Simulation summary

We ran r2SCAN meta-GGA on a near-interface Ga dangling bond backed by three N, SiO2 on the polar faces of Al0.25Ga0.75N (0.6 Å into the Al0.25Ga0.75N from interface 1, the metal face, (0001), of Al0.25Ga0.75N against SiO2, total charge 0, reaction: Ga-H + H′2 → Ga-H′ + HH′) (remark: one path at one site in one model; more than one step, with one saddle converged; not checked against measurements) and found that its ΔETS relative to a lone neutral passivated DB and H2 gas is 0.54 eV.